DFT results

formula  symmetry  system  theory  result
CuAl2Si2O7F2  No. 62  neutral vacancy on the Al sublattice, Al-rich chemical potentials  r²SCAN  unrelaxed formation energy 15.66 eV
Gd6IrCl10  No. 2  Ir-193 Moessbauer spectrometry  r²SCAN+rVV10  quadrupole splitting (Ir) 7.24 mm/s; field gradient Vzz (Ir) 45.7 ×10²¹ V/m²; field gradient's asymmetry (Ir) 0.40